{"formula": "Al3FeSc2", "sg": "No. 194", "xc": "r2SCAN", "density of states at the Fermi energy [per eV per atom]": 0.69}
{"formula": "Ga3Zn", "sg": "No. 123", "xc": "r2SCAN", "density of states at the Fermi energy [per eV per atom]": 0.37}
{"formula": "Y2Hf2Sn2N", "sg": "I4/mmm", "xc": "r2SCAN", "density of states at the Fermi energy [per eV per atom]": 0.69}
{"formula": "PtRh2Ru3", "sg": "No. 12", "xc": "r2SCAN", "density of states at the Fermi energy [per eV per atom]": 1.06}
{"formula": "HfTe", "sg": "No. 109", "xc": "r2SCAN", "density of states at the Fermi energy [per eV per atom]": 0.050}
{"formula": "SnFe4As12", "sg": "No. 204", "xc": "r2SCAN", "density of states at the Fermi energy [per eV per atom]": 0.22}
{"formula": "GaCu", "sg": "No. 12", "xc": "r2SCAN", "density of states at the Fermi energy [per eV per atom]": 0.23}
{"formula": "Al4La5Br4", "sg": "No. 140", "xc": "r2SCAN+rVV10", "density of states at the Fermi energy [per eV per atom]": 0.48}
{"formula": "Ga3Pd12Cr", "sg": "No. 123", "xc": "r2SCAN", "density of states at the Fermi energy [per eV per atom]": 0.79}
{"formula": "Ni9Mg2P3", "sg": "No. 15", "xc": "r2SCAN", "density of states at the Fermi energy [per eV per atom]": 0.54}
{"formula": "AlAu2La8", "sg": "No. 44", "xc": "r2SCAN", "density of states at the Fermi energy [per eV per atom]": 0.97}
{"formula": "Al2Ag3Sr", "sg": "No. 63", "xc": "r2SCAN", "density of states at the Fermi energy [per eV per atom]": 0.35}
{"formula": "Sc2Rb2Sb2S", "sg": "No. 139", "xc": "r2SCAN+rVV10", "density of states at the Fermi energy [per eV per atom]": 0.20}
{"formula": "Ni6PtCu2", "sg": "C2/m", "xc": "r2SCAN", "density of states at the Fermi energy [per eV per atom]": 0.99}
{"formula": "AlNiY", "sg": "No. 62", "xc": "r2SCAN", "density of states at the Fermi energy [per eV per atom]": 0.50}
{"formula": "Ga3Mn2V4C3", "sg": "No. 15", "xc": "r2SCAN", "density of states at the Fermi energy [per eV per atom]": 0.41}
{"formula": "V3Te", "sg": "No. 223", "xc": "r2SCAN", "density of states at the Fermi energy [per eV per atom]": 0.61}
{"formula": "Zr4IrN2", "sg": "Cmcm", "xc": "r2SCAN", "density of states at the Fermi energy [per eV per atom]": 0.41}
{"formula": "Ir8ScLa3", "sg": "No. 160", "xc": "r2SCAN", "density of states at the Fermi energy [per eV per atom]": 0.40}
{"formula": "Ni5Sc4Ca", "sg": "No. 123", "xc": "r2SCAN", "density of states at the Fermi energy [per eV per atom]": 0.58}
{"formula": "La4Sr3Te8", "sg": "No. 12", "xc": "r2SCAN+rVV10", "density of states at the Fermi energy [per eV per atom]": 0.34}
{"formula": "SrLa3Ru", "sg": "Pm-3m", "xc": "r2SCAN", "density of states at the Fermi energy [per eV per atom]": 0.80}
{"formula": "MgSc2P2", "sg": "No. 127", "xc": "r2SCAN", "density of states at the Fermi energy [per eV per atom]": 0.11}
{"formula": "Cu4BaGe2", "sg": "No. 65", "xc": "r2SCAN", "density of states at the Fermi energy [per eV per atom]": 0.40}
{"formula": "ordered Ba0.5Sr0.5Mg3", "sg": "No. 38", "xc": "r2SCAN", "density of states at the Fermi energy [per eV per atom]": 0.71}
{"formula": "Ir2TiSi", "sg": "Cmcm", "xc": "r2SCAN", "density of states at the Fermi energy [per eV per atom]": 0.33}
{"formula": "Ga2Pd2Sr3", "sg": "No. 57", "xc": "r2SCAN", "density of states at the Fermi energy [per eV per atom]": 0.58}
{"formula": "Zn7Ni2La3", "sg": "No. 166", "xc": "r2SCAN", "density of states at the Fermi energy [per eV per atom]": 0.46}
{"formula": "Sc4GeSiN", "sg": "No. 63", "xc": "r2SCAN", "density of states at the Fermi energy [per eV per atom]": 0.70}
{"formula": "NiBaP", "sg": "No. 14", "xc": "r2SCAN", "density of states at the Fermi energy [per eV per atom]": 0.029}
{"formula": "Co4ZrHfB4", "sg": "No. 123", "xc": "r2SCAN", "density of states at the Fermi energy [per eV per atom]": 0.32}
{"formula": "Zn3AuAg4Sr2", "sg": "No. 115", "xc": "r2SCAN", "density of states at the Fermi energy [per eV per atom]": 0.43}